{"compound": "As₂SeTe₂", "space_group": "R3̄m, #166", "measured": "As2SeTe2 (amorphous): optical gap = 0.89 eV (optical absorption edge)", "method": "HSE", "computed band gap [eV]": 0.80}
{"compound": "BiSbSe₃", "space_group": "P1̄, #2", "method": "HSE", "computed band gap [eV]": 0.97}